First-principles data

| Crystal | Space group | System | Functional | Remark | Lowest Xe ion impact energy that can deliver the threshold recoil for any residual damage [eV] | Knock-on threshold E_th (incident electron energy, any stable defect) [keV] |
|---|---|---|---|---|---|---|
| Al2O3 | - | recoiling O atom, corundum structure, bonded to 4 Al, 190-atom cell at 0 K, kicked about 3° off [11-20], 24° from pointing at a bonded neighbour, on a line that passes 0.2 Å from the O atom 4.8 Å ahead | r2SCAN molecular dynamics | this method missed its lab check in oxides; from the kinematics of one head-on collision with a free atom | 106 | 242 |
| AlN | #186 | Al recoil, wurtzite phase, primary knock-on atom with 4 N nearest neighbors, 192-atom simulation cell, T = 0 K, initial velocity toward one of them ~3° off the bond, 3° from the vector to a nearest neighbor and 108° from the c-axis, aimed 0.1 Å wide of the N atom 1.9 Å ahead | r2SCAN molecular dynamics | not checked against measurements; from the kinematics of one head-on collision with a free atom | 34.8 | 202 |